Within r2SCAN+D3(BJ), ScOCl [C2/m] is found to have a mean distance from the Cl site to its first shell of neighbours of 3.334 Å.

C10H10Cl6IN2P [C2/m] was studied in r2SCAN+D3(BJ), where its mean distance from the Cl site to its first shell of neighbours equals 2.161 Å.